At the transition-state theory on optB88-vdW//r2SCAN+rVV10 level, the reaction SiMe(NMe2)3 → SiC7H21N3(H)* (in which the surface's O-H bond parts, with what it took from the surface in brackets; SiMe(NMe2)3 = tris(dimethylamino)(methyl)silane) on a-SiO2 (4.1 OH/nm²) (A = 1.45 nm², P = 10 Pa) (remark: r2SCAN+rVV10 missed its lab check on sticking probabilities; one patch of a glass that a learned potential made; the adsorbed and transition states count from slightly different forms of the surface; the product can fall back, so it assumes a further step that takes 1 s; the reference surface relaxed to a lower form; the slab has a lower form) shows a log10 of the net rate per site in s⁻¹, ignoring competing reactions (150 °C) of 3.4, a log10 of the net rate per site in s⁻¹, ignoring competing reactions (250 °C) of 0.1, a log10 of the net rate per site in s⁻¹, ignoring competing reactions (350 °C) of -2.4 and a log10 of the net rate per site in s⁻¹, ignoring competing reactions (450 °C) of -4.2.

According to transition-state theory on r2SCAN+rVV10, the reaction [C2H2N3]* + Ru(tmm)(CO)3 → [C2H2N3]Ru(tmm)(CO)2* + CO (Ru(tmm)(CO)3 = tricarbonyl(trimethylenemethane)ruthenium) at a full inhibitor layer of 1,2,4-triazole (bound by triazole + NH2* → C2H2N3* + NH3; 3.4 per nm²), less one molecule per cell, on amorphous Si3N4 with 4.3 NH2 and 4.3 NH per nm² (1.16 nm² cell, gas at 10 Pa) (remark: not checked against measurements; from a constrained structure, not a true saddle; its edge-sharing tetrahedra may be unusually reactive; one patch of a glass that a learned potential made; the separated products may be too high; the slab has a lower form; with estimated vibrations) has a log10 of the net rate per site in s⁻¹, ignoring competing reactions (150 °C) of -4.1, a log10 of the net rate per site in s⁻¹, ignoring competing reactions (250 °C) of -3.3 and a log10 of the net rate per site in s⁻¹, ignoring competing reactions (350 °C) of -2.8.